Calculated properties

| compound | system | functional | remark | O K-edge σ_abs at peak 1 of 3 [Mb] | O K-edge XAS peak cross-section (peak 2 of 3) [Mb] | O K-edge XANES intensity at the top of peak 3 of 3 (as a cross section) [Mb] |
|---|---|---|---|---|---|---|
| amorphous InGaZnO₄ (a-InGaZnO₄) | O atom (neighbours Ga at 1.83 Å (which has 4 O), Zn at 2.07 Å (5 O), In at 2.25 Å (6 O)), pristine, quenched model 5, 1 eV broadening, energies calibrated against the measured ZnO peak | r2SCAN with a full core hole | not checked against measurements; a learned potential made the glass | 1.18 | 0.66 | 0.33 |